rev-vdW-DF2 run on MoCl4 on C2H5/Mo(110) at a precoverage of 3.6 C2H5/nm², slab cell with a surface area of 1.12 nm² (remark: it may split as it lands) finished: shortest bond from adsorbate Mo to surface Mo = 2.56 Å, shortest bond from adsorbate Cl to surface Mo = 2.53 Å, longest Mo-Cl bond length within the adsorbate = 2.58 Å